Calculated properties

We ran harmonic transition-state theory on r²SCAN+rVV10//rev-vdW-DF2 on HN(CH$_3$)$_2$* dissociation to N(CH$_3$)$_2$* + H* at the (0001) surface of ruthenium (remark: the same calculation in rev-vdW-DF2 missed its lab check on barriers) and found that its log10(k$_f$/s⁻¹) at 200 °C is 3.2, its log10(k$_f$/s⁻¹) at 300 °C is 5.0, its log10(k$_f$/s⁻¹) at 400 °C is 6.3, its log10 of the backward rate constant in site⁻¹ s⁻¹ at 300 °C and unit coverages is 1.4 and its log10 of the reactive sticking coefficient at 300 °C is 0.0.
We ran PBEsol on Ru at a substitutional site (Ru$_{\mathrm{Ta}}$) in Ta (tantalum metal) (Im$\bar{3}$m, cubic) (remark: this method missed its lab check) and found that its relaxation volume is -5.2 Å3, its rate of change of formation energy with (110) in-plane biaxial tensile strain is 64 meV/% and its formation energy change per unit tensile strain under [100] uniaxial stress is 18 meV/%.
When the 180° domain wall on (010) in polar orthorhombic (Pca21) Hf0.5Zr0.5O2 (with the tetragonal pattern reversed and the polar layers in register, which is locally Pbca, cations ordered in planes that alternate along c, at +1% biaxial strain across the polar axis) is calculated with PBEsol (remark: not checked against measurements), the σ$_{DW}$ is -5 mJ/m², the barrier per unit wall area for the whole wall to advance one step, oxygen through the cation plane is 216.0 mJ/m² and the change in polarization across the wall, with oxygen crossing the cation plane is 136.3 μC/cm2.
When SiI* + H* → HI* + Si* on NiSi (111), mixed Ni–Si terminated surface is calculated with rev-vdW-DF2 (remark: this method missed its lab check), the E$_{TS}$ − E$_{IS}$, with the reactants adsorbed separately as the initial state is 1.61 eV.
When the reaction Nb(OH)3(g) + e⁻ → Nb(OH)2⁺(g) + OH⁻(g) + e⁻ is calculated with B2GP-PLYP-D3(BJ)//ωB97X-D3(BJ) (remark: not checked against measurements; a ground state's spin is unsure), the 0 K thermochemical limit for the reaction is 9.84 eV.
When rupture of the silicon–carbon bond of the low-k organosilicate model compound Si(CH$_3$)$_3$-CH$_3$ by the HF$_2$⁻ anion in an aqueous medium (3 extra explicit H2O, [etchant] = 1 M, direct route, no adduct) is calculated with PBE0-D3(BJ)/SMD//B3LYP-D4 (remark: this method missed its lab check), the complexation free energy at 25 °C (reactant complex minus separated reactants) is 30.8 kJ/mol, the Gibbs energy of the transition state relative to the separated reactants (Si-F forms, Si-C breaks and H transfer, 25 °C) is 184.0 kJ/mol and the relative Gibbs energy of the post-reaction complex (25 °C, separated reactants as zero) is -57.2 kJ/mol.
We ran ωB97M-V/SMD//B3LYP-D4 on the Si–H cleavage reaction of Si(OH)F$_2$-H with OH⁻ in water (explicit solvation by 3 further H2O, 1 mol dm⁻³ etchant, by an associative mechanism) (remark: this method missed its lab check) and found that its relative Gibbs energy of the post-reaction complex (25 °C, separated reactants as zero) is -141.4 kJ/mol.
We ran RPBE//rev-vdW-DF2 on the decomposition SiClI* → SiCl* + I* over Si-terminated IrSi(011), indexed with b < a < c (remark: not checked against measurements) and found that its reaction energy with each species adsorbed separately is -0.15 eV.